## monoclinic hafnium(IV) oxide, substitutional Re impurity at the Hf site
r²SCAN with HSE06 band edges results
remark: spin-orbit coupling matters here, and is left out; less sure for a partly filled d or f shell; the host's gap may be too narrow
(3+/2+) level relative to the valence band maximum: 1.24 eV
(3+/2+) level's depth below the conduction band minimum: 4.45 eV
(2+/+) level relative to the valence band maximum: 1.83 eV
(2+/+) level's depth below the conduction band minimum: 3.86 eV
(+/0) level relative to the valence band maximum: 2.93 eV
(+/0) level's depth below the conduction band minimum: 2.76 eV